First-principles data

Al₂PAs (P1, triclinic), neutral P vacancy defect (site 3 of 4), 32-atom host supercell | HSE06 | calculated maximum gap around the Fermi energy 0.701 eV | calculated HOMO-LUMO gap 0.000 eV
GaIn₄P₂As₃ (P1, triclinic), N at the P position (next to 1 Ga and 3 In), 1-in-6 replacement | HSE06 | calculated maximum gap around the Fermi energy 0.349 eV | calculated HOMO-LUMO gap 0.349 eV
HgNa₂Se₂ (I4/mmm, tetragonal), Pb at the Na position, 1-in-10 replacement | DD-r²SCANH | calculated maximum gap around the Fermi energy 1.078 eV | calculated HOMO-LUMO gap 1.053 eV | net spin magnetization integrated over the cell 1 μ_B | highest spin magnetic moment among all atomic sites 0.193 μ_B
Sn2OF5 (C2/m), Ge substituting for Sn (site 1 of 3), 25% Ge | HISS | calculated maximum gap around the Fermi energy 4.411 eV | calculated HOMO-LUMO gap 4.411 eV
CaLaCuSSe2 (Cmcm) | r²SCAN+D3(BJ) | calculated maximum gap around the Fermi energy 1.387 eV | calculated HOMO-LUMO gap 1.387 eV
Zn₅MgS₅Se (Pm, monoclinic), neutral S vacancy defect (site 3 of 5), 24-atom host supercell | r2SCAN | calculated maximum gap around the Fermi energy 1.996 eV | calculated HOMO-LUMO gap 1.996 eV
CaAl2O4 (P21/m), Ni substituting for Ca, 1 in 4 | r²SCAN+rVV10 | calculated maximum gap around the Fermi energy 2.369 eV | calculated HOMO-LUMO gap 2.369 eV
Zn₄CdO₅ (Imm2, orthorhombic), N at the O position (next to 2 Cd and 2 Zn), 1-in-15 replacement | HSE06 | calculated maximum gap around the Fermi energy 1.722 eV | calculated HOMO-LUMO gap 1.722 eV | net spin magnetization integrated over the cell 1 μ_B | highest spin magnetic moment among all atomic sites 0.651 μ_B